DFT results

Q: What does r²SCAN on HSE06 geometries give for Y on La's site next to interstitial O in hexagonal La2O3 [P-3m1] (charge -1, spin 1/2, about Cs symmetry, nucleus: O with 1 O at 2.09 Å, 1 Y at 2.17 Å and 2 La at 2.39 Å, part of the defect and with the most spin) (remark: this charge is never the stable one)?
A: The electric quadrupole interaction constant eQV_zz/h of O-17 is -8.43 MHz and the net spin within the atom's Voronoi cell is 0.522 electrons.

Task: estimate the r²SCAN on HSE06 geometries result for Ga substituting for Zr adjacent to C substituting for O in monoclinic ZrO2 [P2_1/c] (charge 0, spin 1/2, on the O site with 3 Zr at a mean 2.09 Å, about C1 symmetry, nucleus: O with 4 Zr at 2.13 to 2.36 Å, 2.81 Å from the atom with the most spin) (remark: this charge is never the stable one).
Answer: electric quadrupole interaction constant eQV_zz/h of O-17 -1.12 MHz and net spin within the atom's Voronoi cell 0.018 electrons